| formula | case | method | remark | relative energy of the final state (zero: separated neutral dangling bond and H₂ gas molecule) [eV] |
|---|---|---|---|---|
| threefold-coordinated Si with two C and one O neighbours near the SiO₂/3C-SiC(001) interface | 0.8 Å into the 3C-SiC from interface 1, total charge 0, reaction: Si• + H2 → Si-H + H | r²SCAN+rVV10 | one path at one site in one model; the products have a lower arrangement; the same calculation in HSE06 missed its lab check | 1.36 |